Computed values

Task: estimate the transition-state theory on HSE06-D3(BJ)//r²SCAN+rVV10 result for the reaction O-H* + Si2H6 → O-SiH2(SiH3)* + H2 on a-HfO2 slab with 6.7 surface OH per nm² (1.19 nm² cell, gas at 10 Pa) (remark: r2SCAN+rVV10 missed its lab check on sticking probabilities; one patch of a glass that a learned potential made).
Answer: log10 of the site-normalized net reaction rate in s⁻¹ at 150 °C, with competing channels neglected -0.1, log10 of the site-normalized net reaction rate in s⁻¹ at 250 °C, with competing channels neglected -0.1, log10 of the site-normalized net reaction rate in s⁻¹ at 350 °C, with competing channels neglected -0.1 and log10 of the site-normalized net reaction rate in s⁻¹ at 450 °C, with competing channels neglected -0.1

Q: What does transition-state theory on HSE06-D3(BJ)//r²SCAN+rVV10 give for the reaction O-H* + MoCl5 → O-MoCl4* + HCl at a full inhibitor layer of (dimethylamino)dimethyl(3,3,3-trifluoropropyl)silane (bound by SiMe2(C2H4CF3)(NMe2) + H* → SiC5H10F3* + C2H7N; 2.1 per nm²) on amorphous SiO2 with 4.1 OH per nm² (1.45 nm² cell, gas at 10 Pa) (remark: not checked against measurements; an unconfirmed saddle; one patch of a glass that a learned potential made; the slab has a lower form; with estimated vibrations)?
A: The log10 of the site-normalized net reaction rate in s⁻¹ at 250 °C, with competing channels neglected is -5.9, the log10 of the site-normalized net reaction rate in s⁻¹ at 400 °C, with competing channels neglected is -4.7 and the log10 of the site-normalized net reaction rate in s⁻¹ at 550 °C, with competing channels neglected is -3.9.

Task: estimate the transition-state theory on r²SCAN+rVV10 result for the reaction [C4H9S]* + Mo(cht)(CO)3 → [C4H9S]Mo(cht)(CO)2* + CO (Mo(cht)(CO)3 = tricarbonyl(cycloheptatriene)molybdenum) at a full inhibitor layer of butanethiol (bound by BuSH → C4H9S* + ½ H2; 6.1 per nm²) on bare W(110) (1.48 nm² cell, gas at 10 Pa) (remark: not checked against measurements; from a constrained structure, not a true saddle; its electronic state is in doubt; the final products' energy is unknown; with estimated vibrations).
Answer: log10 of the site-normalized net reaction rate in s⁻¹ at 150 °C, with competing channels neglected -91.0, log10 of the site-normalized net reaction rate in s⁻¹ at 250 °C, with competing channels neglected -74.5 and log10 of the site-normalized net reaction rate in s⁻¹ at 350 °C, with competing channels neglected -63.3

Q: What does transition-state theory on r²SCAN+rVV10 give for the reaction C2H5S2* → C2H4S + S* + H* at a full inhibitor layer of 1,2-ethanedithiol (bound by ethanedithiol → C2H5S2* + ½ H2; 3.4 per nm²) on bare TiN(100) (1.78 nm² cell) (remark: this method missed its lab check on layers' densities and losses; faster ways of decomposing weren't searched; with estimated vibrations)?
A: The log10 of the site-normalized net reaction rate in s⁻¹ at 150 °C, with competing channels neglected is -13.3, the log10 of the site-normalized net reaction rate in s⁻¹ at 250 °C, with competing channels neglected is -7.8, the log10 of the site-normalized net reaction rate in s⁻¹ at 350 °C, with competing channels neglected is -4.1 and the log10 of the site-normalized net reaction rate in s⁻¹ at 450 °C, with competing channels neglected is -1.5.